monoclinic LuO6ScY2 in P2_1/c by SevenNet-l3i5+D3(BJ) (machine-learned potential) => shear modulus (Hill average) 75.65 GPa, Young's modulus (Hill average) 196.2 GPa, Poisson's ratio (Hill average) 0.296, longitudinal speed of sound in a polycrystal 6.404 km/s, transverse speed of sound in a polycrystal 3.445 km/s, elastic Debye temperature 488.7 K
YAlC in Cmcm by PET-OMAD-S (machine-learned potential) => shear modulus (Hill average) 72.04 GPa, Young's modulus (Hill average) 173.9 GPa, Poisson's ratio (Hill average) 0.207, longitudinal speed of sound in a polycrystal 6.625 km/s, transverse speed of sound in a polycrystal 4.025 km/s, elastic Debye temperature 526.3 K
orthorhombic Ga4PdPtSc2 in Amm2 by PET-OMAD-S (machine-learned potential) => shear modulus (Hill average) 49.52 GPa, Young's modulus (Hill average) 130.1 GPa, Poisson's ratio (Hill average) 0.314, longitudinal speed of sound in a polycrystal 4.655 km/s, transverse speed of sound in a polycrystal 2.424 km/s, elastic Debye temperature 317.2 K
monoclinic Cd2Hg3S2Te6Zn3 in C2 by SevenNet-0 (machine-learned potential) => shear modulus (Hill average) 11.17 GPa, Young's modulus (Hill average) 30.51 GPa, highest zone-centre vibration of the computed cell 238.6 cm⁻¹, energy of mixing from CdHg3STe3 and CdZn3STe3 in the Pmm2 structure 2.248 meV/atom, Poisson's ratio (Hill average) 0.366, longitudinal speed of sound in a polycrystal 2.928 km/s
monoclinic Cd4HgSeTe4 in Cm by Stillinger-Weber (force field) => shear modulus (Hill average) 20.22 GPa, Young's modulus (Hill average) 52.70 GPa, Poisson's ratio (Hill average) 0.303, longitudinal speed of sound in a polycrystal 3.366 km/s, transverse speed of sound in a polycrystal 1.790 km/s, elastic Debye temperature 186.4 K
tetragonal Mg3MnO4 in I4/mmm by rigid-ion Morse (force field) (remark: not the ground state) => shear modulus (Hill average) 94.29 GPa, Young's modulus (Hill average) 235.7 GPa, elastic constant C11 277.0 GPa, elastic constant C12 95.47 GPa, elastic constant C13 96.72 GPa, elastic constant C33 282.9 GPa
Nb4CrN5 in I4/m by MACE-MPA-0 (machine-learned potential) => shear modulus (Hill average) 45.82 GPa, Young's modulus (Hill average) 130.0 GPa, elastic constant C11 346.9 GPa, elastic constant C12 279.9 GPa, elastic constant C13 149.8 GPa, elastic constant C33 542.2 GPa
monoclinic Cl2PtS2 in C2/m by SevenNet-l3i5+D3(BJ) (machine-learned potential) (remark: doubtful: it relaxed to a cell whose proportions differ from the given one's by over 8%) => shear modulus (Hill average) 15.61 GPa, Young's modulus (Hill average) 40.35 GPa, Poisson's ratio (Hill average) 0.292
Nb8Mo6IrRu in Fmmm by PET-OMAD-S (machine-learned potential) => shear modulus (Hill average) 76.51 GPa, Young's modulus (Hill average) 205.1 GPa, highest zone-centre vibration of the computed cell 251.9 cm⁻¹, energy of mixing from Nb4Mo3Ru and Nb4Mo3Ir in the Pmmm structure -0.361 meV/atom, Poisson's ratio (Hill average) 0.341, longitudinal speed of sound in a polycrystal 5.520 km/s
triclinic As3Fe2P5Si8 in P1 by SevenNet-l3i5 (machine-learned potential) => shear modulus (Hill average) 41.70 GPa, Young's modulus (Hill average) 109.4 GPa, highest zone-centre vibration of the computed cell 438.9 cm⁻¹, energy of mixing from FeSi4P4 and FeSi4As4 in the P1 structure 2.329 meV/atom, Poisson's ratio (Hill average) 0.312, longitudinal speed of sound in a polycrystal 6.226 km/s
TiV3Rh4 in I4/mmm by MACE-MPA-0 (machine-learned potential) => shear modulus (Hill average) 74.26 GPa, Young's modulus (Hill average) 198.4 GPa, highest zone-centre vibration of the computed cell 235.7 cm⁻¹, Poisson's ratio (Hill average) 0.336, longitudinal speed of sound in a polycrystal 5.758 km/s, transverse speed of sound in a polycrystal 2.861 km/s
CaAuMgZnGa in C2 by PET-MAD-S 1.6 (machine-learned potential) => shear modulus (Hill average) 18.83 GPa, Young's modulus (Hill average) 51.34 GPa, energy of mixing from CaAuZn2Ga and CaAuMg2Ga in the I4mm structure -5.817 meV/atom, Poisson's ratio (Hill average) 0.363, longitudinal speed of sound in a polycrystal 3.715 km/s, transverse speed of sound in a polycrystal 1.720 km/s